DFT results

ωB97X-D3(BJ) predicts that the gas-phase addition of SiH4 to RuOF4 to form RuH(SiH3O)F4 (remark: spin-contaminated; a species has a lower, rearranged form) has a Si–H distance in the product (broken bond) of 4.93 Å, a BO_Mayer(Si–H) of the broken bond in the product of 0.00, a r(Ru–H) for the bond formed in the product of 1.54 Å, a Mayer bond index for the Ru-H bond formed in the product of 0.92, a r(Si–O) for the bond formed in the product of 1.69 Å and a Mayer bond index for the Si-O bond formed in the product of 0.99. B3LYP-D4/C-PCM gives the second transition state in the aqueous cleavage of the Si-H bond of Si-H on the dimer of a nine-atom cage cut from Si(100) and capped with H (a cluster model of silicon) by F⁻ (3 further explicit waters, etchant at 1 mol/L, associative path; at this point: Si-H breaks and H transfer) an internuclear distance of the scissile Si–H bond to the leaving group of 2.099 Å and a magnitude of the unstable-mode frequency of 891 1/cm. B3LYP-D4/C-PCM gives the second transition state in the aqueous cleavage of the Si-H bond of SiH(NH2)2-H (a cluster model of hydrogen-rich nitride or polysilazane) by HF (3 further explicit waters, etchant at 1 mol/L, associative path; at this point: Si-O forms and 2 H transfers) an internuclear distance of the scissile Si–H bond to the leaving group of 1.478 Å, a magnitude of the unstable-mode frequency of 111 1/cm, a forming Si–O bond distance of 2.677 Å and a ∠(forming bond, bond to LG) of 71 deg. ωB97X-D3(BJ) predicts that SiH2(CH3)(N(CH3)2)(g) + BH3(g) → SiH3N(CH3)2(g) + BH2CH3(g) has a Si–H internuclear separation for the new bond in the first-listed product of 1.49 Å, a Si–H Mayer bond order in the first product (new bond) of 0.95, a Hirshfeld partial charge on the Si atom of the first product of 0.34 e, a B–C internuclear separation for the new bond in the second-listed product of 1.56 Å, a Mayer bond order between the newly bonded B and C atoms in the second product of 1.16 and a Hirshfeld charge at the B center of the second product of 0.18 e. B3LYP-D4/C-PCM predicts that the fifth transition state in the aqueous cleavage of the Si-H bond of SiH(NH2)2-H (a cluster model of hydrogen-rich nitride or polysilazane) by water (3 further explicit waters, in pure water, associative path; at this point: Si-H breaks) has an internuclear distance of the scissile Si–H bond to the leaving group of 2.356 Å and a magnitude of the unstable-mode frequency of 413 1/cm. B3LYP-D4/C-PCM gives the second intermediate in the aqueous cleavage of the Si-H bond of Si(SiH3)F2-H (a cluster model of silicon) by OH⁻ with N(CH3)4⁺ (3 further explicit waters, etchant at 1 mol/L, its parts already together, associative path; at this point: with the bond broken and a new group on the center) an internuclear distance of the scissile Si–H bond to the leaving group of 5.518 Å, a silicon–oxygen distance in the new bond of 1.602 Å and an angle θ between the newly formed bond and the bond to the leaving group (LG) of 30 deg. ωB97X-D3(BJ) predicts that the transition structure for NiH(SiCl3)Cl2 formation from NiCl2 and SiHCl3 by gas-phase oxidative addition (triplet path) has a d(Si–H) of the breaking bond of 3.27 Å, a MBO(Si–H) for the breaking bond of 0.00, a forming Ni–Si bond length of 2.79 Å, a Mayer bond index for the forming Ni-Si bond of 0.24, a forming Ni–H bond length of 1.40 Å and a Mayer bond index for the forming Ni-H bond of 0.81. B3LYP-D4/C-PCM predicts that the first transition state in the aqueous oxidation of the Si-H bond of SiF3-H by H2O2 with HCl (3 further explicit waters, etchant at 1 mol/L, its parts already together, multistep oxidation; at this point: Si-O forms and H transfer) has an internuclear distance of the scissile Si–H bond to the leaving group of 1.458 Å, a magnitude of the unstable-mode frequency of 205 1/cm, a forming Si–O bond distance of 2.014 Å and a ∠(forming bond, bond to LG) of 84 deg. B3LYP-D4/C-PCM gives the second transition state in the aqueous oxidation of the Si-H bond of SiH-H on an edge of a ten-atom cage cut from silicon and capped with H, as on a (100) face (a cluster model of silicon) by ClO⁻ (3 further explicit waters, etchant at 1 mol/L, multistep oxidation; at this point: H-O forms, Si-H breaks and O-Cl breaks) an internuclear distance of the scissile Si–H bond to the leaving group of 1.572 Å and a magnitude of the unstable-mode frequency of 442 1/cm. B3LYP-D4/C-PCM predicts that the transition state in the aqueous cleavage of the Si-H bond of Si-H at a corner of a ten-atom cage cut from silicon and capped with H, as on a (111) face (a cluster model of silicon) by HF with H3O⁺ (3 further explicit waters, etchant at 1 mol/L, its parts already together, direct path with no adduct; at this point: Si-F forms, Si-H breaks and H transfer) has an internuclear distance of the scissile Si–H bond to the leaving group of 1.690 Å, a magnitude of the unstable-mode frequency of 937 1/cm, a forming Si–F bond distance of 1.738 Å and a ∠(forming bond, bond to LG) of 80 deg. ωB97X-D3(BJ) predicts that the TS of the ligand exchange SiH3N(CH3)2(g) + SiF4(g) → SiH2FN(CH3)2(g) + SiHF3(g) (singlet path) has a d(Si–H) of the breaking bond of 1.73 Å, a MBO(Si–H) for the breaking bond of 0.41, a d(Si–F) of the breaking bond of 1.78 Å, a MBO(Si–F) for the breaking bond of 0.68, a forming Si–F bond length of 1.97 Å and a Mayer bond index for the forming Si-F bond of 0.43. ωB97X-D3(BJ) predicts that the transition state of the gas-phase oxidative addition RhCl(PF3) + SiHCl3 → RhH(SiCl3)Cl(PF3) (triplet path, step 2 of 2) has a silicon–hydrogen distance for the bond that the reaction cleaves of 3.46 Å, a Mayer bond order for the silicon–hydrogen bond that undergoes cleavage in the reaction of 0.00, a Rh-Si internuclear distance for the bond formed in going from reactants to products of 2.26 Å, a Mayer bond order of the Rh–Si bond formed in the reaction of 1.05, a Rh-H internuclear distance for the bond formed in going from reactants to products of 1.67 Å and a Mayer bond order of the Rh–H bond formed in the reaction of 0.83. B3LYP-D4/C-PCM gives the first intermediate in the aqueous cleavage of the Si-H bond of Si(SiH3)F2-H (a cluster model of silicon) by NH2O⁻ (3 further explicit waters, etchant at 1 mol/L, associative path; at this point: adduct) an internuclear distance of the scissile Si–H bond to the leaving group of 1.490 Å, a silicon–oxygen distance in the new bond of 1.815 Å and an angle θ between the newly formed bond and the bond to the leaving group (LG) of 91 deg. B3LYP-D4/C-PCM predicts that the third intermediate in the aqueous cleavage of the Si-H bond of SiH2(NH2)-H (a cluster model of hydrogen-rich nitride or polysilazane) by F⁻ (3 further explicit waters, etchant at 1 mol/L, associative path; at this point: adduct) has an internuclear distance of the scissile Si–H bond to the leaving group of 1.550 Å. ωB97X-D3(BJ) predicts that the gas-phase ligand exchange SiH2I2 + SiH2I2 → SiHI3 + SiH3I has a Si-H distance (reacting bond in the reactant) of 1.48 Å, a Si-H Mayer bond order (reacting bond in the reactant) of 0.94, a Si-I distance (reacting bond in the reactant) of 2.41 Å, a Si-I Mayer bond order (reacting bond in the reactant) of 1.18 and a Hirshfeld charge on the Si in the reactant of 0.24 e. B3LYP-D4/C-PCM gives the transition state in the aqueous cleavage of the Si-H bond of Si(SiH3)2(OH)-H (a cluster model of silicon) by acid hydrolysis with H3O⁺ (3 further explicit waters, etchant at 1 mol/L, direct path with no adduct; at this point: Si-O forms, Si-H breaks and 2 H transfers) an internuclear distance of the scissile Si–H bond to the leaving group of 1.739 Å, a magnitude of the unstable-mode frequency of 821 1/cm, a forming Si–O bond distance of 1.929 Å and a ∠(forming bond, bond to LG) of 175 deg.